DFT results

According to r2SCAN+rVV10, AlP (110) [F-43m] grown on CaS (100) [Fm-3m] has a work of separation of 0.410 J/m², a shortest distance across of 2.39 Å and an interface dipole of 1.26 eV. At the r2SCAN+rVV10 with HSE06 band edges level, P-43m Cu3TaTe4(110) on P63/mmc WS2(0001) shows a valence offset (film less substrate) of 0.857 eV and a conduction offset (film less substrate) of 0.986 eV. At the r2SCAN+rVV10 level, ZrS2 (0001) [P-3m1] grown on CaTe (100) [Fm-3m], lattice match 2 shows a work of separation of 0.329 J/m², a shortest distance across of 3.17 Å and an interface dipole of 0.735 eV. According to r2SCAN+rVV10, the interface between In (101) and ZrSiO4 (100) has a spacing of 2.29 Å.